| crystal | space group | system | method | remark | result |
|---|---|---|---|---|---|
| pseudomorphic Au on Pt(100) | - | - | r2SCAN+rVV10 | - | pseudomorphic strain of the layer relative to its own face-centred cubic (100) plane (positive when stretched) -4.3 % |
| α-cristobalite SiO2(101) with 4.9 single silanols per nm² | - | band of the symmetric Si-O stretch of O bonded to two Si (mixed with the skeletal bend at Si bonded to C and three O; motion of the slab's own bonds; one mode per cell) at the reacting site after the step O-H* + Si(nPr)(OMe)3 → O-Si(nPr)(OMe)2* + MeOH, 1.6 nm² cell | r2SCAN+rVV10 | not checked against measurements; the product may have lower forms; less sure, as it couples to atoms that were held | IR intensity per cell with the field normal to the surface 2.4 km/mol |
| gas-phase reaction BCl(NMe2)2 → B(NMe2)2 + Cl | - | - | CCSD(T)//PBE0-D3(BJ) | not checked against measurements | bond dissociation enthalpy at 298 K 503.7 kJ mol⁻¹ |
| gas-phase reaction InMe2(iPr-amd) → InMe2 + iPr-amd | - | iPr-amd: N,N'-diisopropylacetamidinato | PBE0-D3(BJ) | not checked against measurements | bond dissociation enthalpy at 298 K 349.2 kJ mol⁻¹; entropy of reaction, ΔS_rxn (T = 298 K, P = 1 bar) 201 J/(mol K) |
| the gas-phase dissociation SnHMe⁺ (rearranged) → SnMe + H⁺ | - | - | ωB97M-V//ωB97X-D3(BJ) | not checked against measurements | 0 K dissociation energy 8.91 eV |
| zincblende AlN with 29.2% Sc cation substitution | - | relaxed lattice parameters and positions (zero stress), one Al34Sc14N48 SQS, no configurational averaging | DFT-LDA | - | a 4.477 angstrom |
| cubic O3Y2 | Ia-3 | Y vacancy, charge +1, spin 1, on the Y site with 6 O at a mean 2.28 Å, about C1 symmetry, nucleus: Y with 6 O at 2.23 to 2.32 Å, 2.28 Å from the atom with the most spin | r2SCAN on HSE06 geometries | the state is in doubt; the isotropic part lacks core polarization | ⁸⁹Y isotropic hyperfine coupling constant 2.78 MHz; anisotropic ⁸⁹Y hyperfine parameter b (A∥ = a + 2b) -0.45 MHz |
| the reaction MoOCl4* → MoCl4* + O* on Mo(110) | - | - | rev-vdW-DF2 | this method missed its lab check; the saddle has no imaginary mode on a rigid slab; it probably has a faster way to split; further bonds break past the saddle | energy barrier for the surface reaction from the adsorbed initial state 0.16 eV; transition-state energy referenced to the vapour-phase reactant -5.92 eV |
| O3SrTi | Pm-3m | Pm-3m perovskite, shear plane (110), shear direction [001], all other stresses zero | HSE06 on r2SCAN geometries | the same calculation in r2SCAN missed its lab check; in r2SCAN the structure is unstable, or nearly so, even before it's strained; another distortion may set in much earlier; earlier instabilities weren't tested | τ_ideal (est. at r2SCAN γ_peak) 40.8 GPa |
| dissociation of adsorbed Si3H8 into adsorbed SiH3SiHSiH3 and H on O-covered, Si-terminated tetragonal MoSi2(112) (12.1 O nm⁻²) | - | 1.24 nm² of surface per periodic cell | optB88-vdW//rev-vdW-DF2 | the same calculation in rev-vdW-DF2 missed its lab check on clean surfaces' barriers; the layer has a lower arrangement that the search missed; the surface itself rearranges; may include a further rebuilding of the surface | transition-state energy referenced to the vapour-phase reactant 0.39 eV |
| amorphous HfO2 between TiN(001) electrodes | - | Al on N's site (2.6 Å into the amorphous HfO2 from the electrode's outer plane; nearest its centre are Al at 0.0 Å, O at 1.8 Å and O at 1.9 Å) in a stack | PBEsol on r2SCAN geometries | atoms' shifts narrowly missed their lab check; one small model of the interface; the stack has a lower, rebuilt form; includes a wider rearrangement of the stack; atoms move off their sites | defect-induced O 1s BE shift in the initial-state approximation (one atom, 1.8 Å from the defect center) 0.98 eV; initial-state O 1s binding-energy shift caused by the defect (one atom 1.9 Å from the defect's centre, the 4th highest in value of 4 sorts there) 0.51 eV; initial-state O 1s BE shift due to the defect for the atom with the 3rd highest of 4 distinct values 1.9 Å from its center 0.63 eV; defect-induced O 1s XPS binding energy shift in the initial-state approximation for an atom located 1.9 Å from the center of the defect, ranked 2nd of the 4 types there in descending order of value 0.94 eV; defect-induced O 1s BE shift without final-state effects (one atom 1.9 Å from the defect center, maximum signed value of the 4 site types there) 1.04 eV; defect-induced Hf 4f BE shift in the initial-state approximation (one atom, 2.8 Å from the defect center) 0.27 eV |
| CH2CHOH(ads) → CH2COH(ads) + H(ads) on the Rh(111) surface | - | - | rev-vdW-DF2 | - | length of the breaking C-H bond in the transition state 1.48 angstrom; imaginary frequency of the transition state (magnitude, rigid slab) 706 1/cm; net Bader charge of the adsorbate at the transition state -0.05 e; ΔE_ZPE‡ for the forward reaction -0.15 eV |
| melt-quenched TiN film of about 10 Å thickness between two fcc Al(111) crystals | - | E_min of 3 small samples, layers bottom to top, close-packed rows parallel, leads mutually aligned | PBEsol + Landauer transport | the same calculation in r2SCAN missed its lab check on sharp joins of pure metals; a learned potential made the glass; the film has reacted with the leads | resistance-area product 3.50 fΩ m²; electron reflection coefficient R (mean) 83.8 %; area-normalised Landauer conductance, G/A 0.2396 ×10¹⁵ S/m² |
| orthorhombic-phase Hf0.5Zr0.5O2 with TiN(111) top and bottom electrodes and 5.6 O atoms added per nm² | - | O atom (bonded to 1 Al at 2.14 Å, 2 Ti at 2.19 to 2.42 Å and 2 Hf at 2.20 to 2.32 Å; bonded to the added Al; 1.4 Å outside the electrode's outer plane that the polarization points towards) at Al on Ti's site (in the electrode's outer plane that the polarization points towards) in a stack | LAK ΔSCF on r2SCAN geometries | atoms' shifts narrowly missed their lab check; one small model of the interface; the oxide has a head-to-head domain wall; the oxide's binding energies are probably too high | O 1s CEBE (zero at EF, scale calibrated to one measured line) 531.93 eV |
| fluorinated β-Ga2O3(010), with 2.9 terminal F and 8.7 bridging F per nm² | - | etch step *GaF3 + HF(g) → *GaF3-F + H (on 1 O) (HF splitting its H-F bond), computational cell spanning 1.37 nm² in the surface plane | r2SCAN+rVV10 | the surface is metastable, as it has a lower form; charges from the smooth valence density | net atomic charge of the reacting O in the TS from Bader analysis -1.30 e; net atomic charge of the reacting Ga in the TS from Bader analysis 2.10 e; net atomic charge of the reacting F in the TS from Bader analysis -0.70 e; net atomic charge of the reacting H in the TS from Bader analysis 0.68 e |
| ZrO2 (polar orthorhombic Pca2₁) doped with Mg on 3.12% of the cation sublattice and charge-balanced by vacancies on 1.56% of O sites | - | ε_biax = +2%, (001) film, one Zr31MgO63 SQS, monodomain, axes: 1 long, 3 along P (P = 0 in fluorite) | DFT (PBEsol) | not checked against measurements | piezoelectric stress coefficient e33 -2.00 C/m²; piezoelectric stress coefficient e31 -2.71 C/m²; piezoelectric stress coefficient e32 -2.05 C/m²; piezoelectric stress coefficient e15 -0.52 C/m²; piezoelectric stress coefficient e24 0.58 C/m² |
| AlN(0001) with 3/4 ML NH2 and 1/4 ML NH3 on the top-layer Al atoms | - | reaction N-H* + HfI4 → N-HfI3* + HI, cell footprint 1.00 nm² | optB88-vdW//r2SCAN+rVV10 | not checked against measurements; the polar slab has an unscreened field | ΔE, separated reactants → separated products -0.99 eV |
| bixbyite In2O3 | Ia-3 | Na on In's site, charge -2, on the In site with 6 O at 2.18 Å, atom: In with 6 O at 2.12 to 2.28 Å, 3.3 Å from the defect | r2SCAN meta-GGA | - | ground-state partial charge on indium from Bader analysis 1.93 e; change in In Bader charge relative to the perfect crystal -0.01 e |
| amorphous In-Ga-Zn oxide (In:Ga:Zn = 5:1:6) | - | O atom (bonded to 2 In and 1 Ga at 1.86 to 2.21 Å), defect-free, quenched sample 3 | HSE06 on r2SCAN geometries | such values missed their lab check; a learned potential made the glass | ¹⁷O quadrupole coupling constant (C_Q) 2.97 MHz |
| neutral Ge atom interacting with a neutral Ba atom in vacuum | - | lowest electronic state found, relative to the separated-atom limit | scalar-relativistic ωB97M-V | not checked against measurements | interatomic potential energy U(r) at r = 1.3 Å 63.30 eV; interatomic potential energy U(r) at r = 1.4 Å 43.04 eV; interatomic potential energy U(r) at r = 1.5 Å 29.07 eV; interatomic potential energy U(r) at r = 1.6 Å 19.45 eV; interatomic potential energy U(r) at r = 1.8 Å 8.307 eV; interatomic potential energy U(r) at r = 2 Å 3.082 eV |
| SiH3 adsorbed on bare TiN(100) | - | coverage 0.86 per nm², intact | vdW-DF2 | - | shortest bond from adsorbate Si to surface Ti 2.70 angstrom |
| Si27C18O45H54 supercell representing low-k OSG (SiCOH) with 2 terminal methyls per 3 Si | - | reaction Si-CH3 + HF → Si-F + CH4 of one molecule with one Si-CH3 bond, one typical bond, r = 1.84 Å, θ(Si–C–X) = 110°/111°/111°, nearest neighbors of attacked Si: 3 O and 1 C, of leaving C: 3 H and 1 Si | r2SCAN+rVV10 | not checked against measurements; the glass is a bond-switching model | pre-reactive complex energy relative to the separated reactants (free molecule and empty glass) -0.46 eV |
| θ-Al2O3 | C2/m | Al vacancy, charge -2, spin 1/2, on the Al site with 4 O at a mean 1.77 Å, about Cs symmetry, nucleus: Al with 4 O at 1.75 to 1.80 Å, 3.13 Å from the atom with the most spin, mean of 2 alike | r2SCAN on HSE06 geometries | the isotropic part lacks core polarization | isotropic ²⁷Al HFCC -1.22 MHz; ²⁷Al dipolar hyperfine coupling b (A∥ = a_iso + 2b) 0.56 MHz |
| reaction Ni(EtCp)2* → Ni(cyclo[C(CHCH3)CHCHCHCH])(EtCp)* + H* on Ni-terminated δ-Ni2Si(100) (axes b < a < c) | - | - | harmonic transition-state theory on rev-vdW-DF2 | this method missed its lab check on barriers | log10(k1/s⁻¹), forward step, T = 200 °C 7.2; log10(k1/s⁻¹), forward step, T = 300 °C 8.1; log10(k1/s⁻¹), forward step, T = 400 °C 8.8; log10 of the reverse reaction rate per site in s⁻¹ at unit coverages and 300 °C -13.1; log10 of the reactive uptake coefficient per gas-surface collision at T = 300 °C 0.0 |
| monoclinic (P21/c) Hf0.5Zr0.5O2 with Y on 6.25% of the cation sites and Ta on 6.25% of the cation sites | - | stress-free, one quasi-random Hf14Zr14Y2Ta2O64 cell | r2SCAN+rVV10 | - | mean atomic charge of Y from Bader analysis 2.24 e; mean atomic charge of Hf from Bader analysis 2.72 e; mean atomic charge of Zr from Bader analysis 2.68 e; mean atomic charge of Ta from Bader analysis 3.04 e; mean atomic charge of O from Bader analysis -1.35 e |
| amorphous GaZnO_x (Ga/Zn = 1/2) | - | O atom (bonded to 2 Ga and 1 Zn; 2.01 Å from the defect) at interstitial H (charge +1; as a hydroxyl; nearest metals Zn at 2.3 Å, Ga at 2.4 Å, Ga at 2.8 Å, Zn at 3.0 Å and Zn at 3.1 Å) | LAK on r2SCAN geometries | such values missed their lab check; a learned potential made the glass; includes a lasting rearrangement of the glass | ¹⁷O quadrupole coupling constant (C_Q) 3.53 MHz |
| an isolated pair of neutral O and Pb atoms | - | lowest electronic state found, relative to the separate atoms | scalar-relativistic CCSD(T) | not checked against measurements | interatomic potential energy U(r) at r = 0.35 Å 2798.7 eV; interatomic potential energy U(r) at r = 0.4 Å 1965.2 eV; interatomic potential energy U(r) at r = 0.45 Å 1419.5 eV; interatomic potential energy U(r) at r = 0.5 Å 1043.1 eV; interatomic potential energy U(r) at r = 0.6 Å 583.2 eV; interatomic potential energy U(r) at r = 0.7 Å 340.4 eV |
| a free-standing (0001) film of 4 cation layers cut from wurtzite (P63mc) ZnO | - | 2×2 cell, with 2 × (F⁻ added on the positive face and H⁺ added on the negative face) per 36 Å² cell | r2SCAN on r2SCAN+rVV10 geometries | not checked against measurements; sensitive to the arrangement of H | difference in vacuum energy level, positively poled face minus negatively poled face 1.87 eV |
| one zinc atom incorporated on the titanium sublattice of C54-type TiSi2 at 1.8 Å below the silicon-terminated (111) face | - | a < b < c setting, Zn relaxes off-site | rev-vdW-DF2 | the clean surface is partly reconstructed | height of the zinc atom over the uppermost atoms of the pristine surface -0.41 angstrom; distance of Zn from the ideal lattice position 1.35 angstrom; r(Zn–nearest Si) 2.51 angstrom; r(Zn–nearest Ti) 3.00 angstrom; net charge on zinc (Bader partitioning) 0.23 e; Δr_max (host atoms) 0.38 angstrom |
| F_O defect in a-In-Ga-Zn-O with a cation ratio of In:Ga:Zn = 1:3:6 | - | at an O site originally bonded to In at 2.12 Å, Zn at 2.15 Å, In at 2.29 Å, In at 2.41 Å, Fermi level at the conduction band minimum, against ½F2 and ½O2 | DD-PBE0 | a learned potential made the glass; not checked against measurements; one site in one model | formation energy at charge +1 -0.72 eV; formation energy at charge -1 -1.01 eV |
| gaseous SbMe3 | - | name: trimethylantimony | CCSD(T)//ωB97X-D3(BJ) | not checked against measurements | IP_vert 8.40 eV; adiabatic IP 7.91 eV |
| the reaction SiH3SiH2SiH2* → SiH3SiH2* + SiH2* on Ru/Si-terminated CsCl-type RuSi(110) | - | - | harmonic transition-state theory on rev-vdW-DF2 | this method missed its lab check on barriers; a bond is so stretched that an adsorbate may be little more than its pieces; the barrier may be too low, as DFT didn't follow the whole path | log10 of the reverse reaction rate per site in s⁻¹ at unit coverages and 300 °C 6.9 |